DFT results

Compound, Case, Theory, Remark, Result
"5-atom Ti cluster on bare TiN(111), ending in Ti", "lowest form found, unreacted with the surface", GGA-PBEsol, the same calculation in r2SCAN+rVV10 missed its lab check; the slab's magnetism may be an artefact, per-atom dissociation energy of the supported cluster into isolated adatoms 0.53 eV; formation energy per atom relative to the bulk metal 0.35 eV; mean adsorption energy per atom relative to free atoms (positive = exothermic) 5.47 eV; reaction energy for dissociation into adsorbed fragments of 3 and 2 atoms 0.95 eV
Mo_2 cluster on monolayer WSe2, "lowest form found, unreacted with the surface", rev-vdW-DF2, the same calculation in r2SCAN+rVV10 missed its lab check; rests on an intact structure that is metastable against reacting with the surface, "per-atom dissociation energy of the supported cluster into isolated adatoms 1.91 eV; adatom detachment energy (one atom, final state an isolated adatom) 3.82 eV; formation energy per atom relative to the bulk metal 4.00 eV; mean adsorption energy per atom relative to free atoms (positive = exothermic) 2.76 eV"
Au_5/hydroxylated α-Al2O3(0001) with 15.3 μ-OH per nm², "lowest form found, unreacted with the surface", GGA-PBEsol, "the same calculation in r2SCAN+rVV10 missed its lab check; a larger cell may hold a lower, longer shape", "per-atom dissociation energy of the supported cluster into isolated adatoms 1.42 eV; adatom detachment energy (one atom, final state an isolated adatom) 1.25 eV; formation energy per atom relative to the bulk metal 1.47 eV; mean adsorption energy per atom relative to free atoms (positive = exothermic) 2.27 eV; reaction energy for dissociation into adsorbed fragments of 3 and 2 atoms 1.33 eV"
Sb_2 on clean monoclinic HfO2(-111), "lowest form found, unreacted with the surface", r²SCAN+rVV10, this method missed its lab check, "per-atom dissociation energy of the supported cluster into isolated adatoms 0.92 eV; adatom detachment energy (one atom, final state an isolated adatom) 1.84 eV; mean adsorption energy per atom relative to free atoms (positive = exothermic) 2.14 eV"
W2 adsorbed on NH2-terminated α-cristobalite SiO2(101) with 4.9 groups per nm², "lowest form found, unreacted with the surface", rev-vdW-DF2, "the same calculation in r2SCAN+rVV10 missed its lab check; may include a change of the surface itself; rests on an intact structure that is metastable against reacting with the surface; the surface is metastable, as it has a lower form", "per-atom dissociation energy of the supported cluster into isolated adatoms 2.31 eV; adatom detachment energy (one atom, final state an isolated adatom) 4.62 eV"
Ni_5 on 2D hexagonal BN (monolayer), "lowest form found, unreacted with the surface", GGA-PBEsol, the same calculation in r2SCAN+rVV10 missed its lab check, "per-atom dissociation energy of the supported cluster into isolated adatoms 1.63 eV; adatom detachment energy (one atom, final state an isolated adatom) 1.88 eV; formation energy per atom relative to the bulk metal 2.31 eV; mean adsorption energy per atom relative to free atoms (positive = exothermic) 3.15 eV; reaction energy for dissociation into adsorbed fragments of 3 and 2 atoms 3.30 eV"
"a 5-atom Au cluster on Ru(0001), with a full layer of H in fcc hollows", "lowest form found, unreacted with the surface", RPBE, the same calculation in r2SCAN+rVV10 missed its lab check; rests on an intact structure that is metastable against reacting with the surface, "per-atom dissociation energy of the supported cluster into isolated adatoms 0.52 eV; adatom detachment energy (one atom, final state an isolated adatom) 0.33 eV; formation energy per atom relative to the bulk metal 0.66 eV; mean adsorption energy per atom relative to free atoms (positive = exothermic) 1.79 eV; reaction energy for dissociation into adsorbed fragments of 3 and 2 atoms 0.30 eV"
3-atom Ru cluster on θ-TaN(0001) with a full layer of NH in the sites of the next N, "lowest form found, unreacted with the surface", GGA-PBEsol, the same calculation in r2SCAN+rVV10 missed its lab check; rests on an intact structure that is metastable against reacting with the surface; an idealized termination, "per-atom dissociation energy of the supported cluster into isolated adatoms 0.78 eV; adatom detachment energy (one atom, final state an isolated adatom) 1.99 eV; formation energy per atom relative to the bulk metal 3.32 eV; mean adsorption energy per atom relative to free atoms (positive = exothermic) 4.44 eV"
6-atom Sb nanocluster on adsorbate-free beta-Mo2N(001), "lowest form found, unreacted with the surface", RPBE, the same calculation in r2SCAN+rVV10 missed its lab check, per-atom dissociation energy of the supported cluster into isolated adatoms -0.48 eV; mean adsorption energy per atom relative to free atoms (positive = exothermic) 3.34 eV; reaction energy for dissociation into adsorbed fragments of 3 and 3 atoms 0.65 eV
W3 cluster on H-terminated Si(110) (one H per top Si atom), "lowest form found, including any reaction with the surface", GGA-PBEsol, "the same calculation in r2SCAN+rVV10 missed its lab check; it reacts with the surface, and a lower structure may well be missing", per-atom dissociation energy of the supported cluster into isolated adatoms 0.48 eV; formation energy per atom relative to the bulk metal 2.39 eV; mean adsorption energy per atom relative to free atoms (positive = exothermic) 6.76 eV
a 6-atom Pt cluster on Ag(111), "lowest form found, unreacted with the surface", RPBE, the same calculation in r2SCAN+rVV10 missed its lab check; the program warned about an electronic state, per-atom dissociation energy of the supported cluster into isolated adatoms 0.79 eV; formation energy per atom relative to the bulk metal 0.85 eV; mean adsorption energy per atom relative to free atoms (positive = exothermic) 3.98 eV; reaction energy for dissociation into adsorbed fragments of 3 and 3 atoms 1.88 eV
cluster of 5 Pd atoms on Cu(111), "lowest form found, unreacted with the surface", RPBE, the same calculation in r2SCAN+rVV10 missed its lab check, per-atom dissociation energy of the supported cluster into isolated adatoms 0.31 eV; mean adsorption energy per atom relative to free atoms (positive = exothermic) 2.82 eV; reaction energy for dissociation into adsorbed fragments of 3 and 2 atoms 0.62 eV
a 2-atom Au cluster on monolayer WS2, "lowest form found, unreacted with the surface", HSE06+D3(BJ)//r²SCAN+rVV10, the same calculation in r2SCAN+rVV10 missed its lab check, "per-atom dissociation energy of the supported cluster into isolated adatoms 0.96 eV; adatom detachment energy (one atom, final state an isolated adatom) 1.92 eV; mean adsorption energy per atom relative to free atoms (positive = exothermic) 1.85 eV"
a 2-atom W cluster on monolayer MoS2, "lowest form found, unreacted with the surface", r²SCAN+rVV10, this method missed its lab check; rests on an intact structure that is metastable against reacting with the surface, "per-atom dissociation energy of the supported cluster into isolated adatoms 1.37 eV; adatom detachment energy (one atom, final state an isolated adatom) 2.75 eV; formation energy per atom relative to the bulk metal 5.06 eV; mean adsorption energy per atom relative to free atoms (positive = exothermic) 3.29 eV"
cluster of 4 Bi atoms on W(110), "lowest form found, unreacted with the surface", GGA-PBEsol, "the same calculation in r2SCAN+rVV10 missed its lab check; a larger cell may hold a lower, longer shape", "per-atom dissociation energy of the supported cluster into isolated adatoms -0.09 eV; adatom detachment energy (one atom, final state an isolated adatom) -0.14 eV; mean adsorption energy per atom relative to free atoms (positive = exothermic) 4.56 eV; reaction energy for dissociation into adsorbed fragments of 2 and 2 atoms -0.18 eV"
a 5-atom Pt cluster on bare MgO(100), "lowest form found, unreacted with the surface", r²SCAN+rVV10, this method missed its lab check, "per-atom dissociation energy of the supported cluster into isolated adatoms 1.39 eV; adatom detachment energy (one atom, final state an isolated adatom) 2.04 eV; formation energy per atom relative to the bulk metal 2.00 eV; mean adsorption energy per atom relative to free atoms (positive = exothermic) 4.11 eV; reaction energy for dissociation into adsorbed fragments of 3 and 2 atoms 3.11 eV"